clean m-HfO2(001), Cl atom (in AlCl2; bonded to Al) of reacted AlCl3 (split into AlCl2 (on Hf and O) and Cl (on Hf)), coverage 0.95 × 10¹⁴ cm⁻² by r2SCAN on r2SCAN+rVV10 geometries (remark: the surface is metastable, as it has a lower form; other products may be lower) → ground-state QTAIM charge of Cl -0.80 e, Bader charge on core-ionised Cl, counting the hole's positive charge 0.05 e, Bader electrons gained by the adsorbate upon core-hole creation (overestimates the charge transfer) 0.16